Calculated properties

| Crystal | System | Functional | Remark | Segregation energy from substitutional solution in the WSi₂ bulk (negative when the solute is bound) [eV] |
|---|---|---|---|---|
| substitutional S on the Si sublattice at the (211) twin boundary in C11b WSi₂ | substituting for Si 3.4 Å from the boundary plane, one solute atom per 0.85 nm² | r²SCAN | not checked against measurements | -0.20 |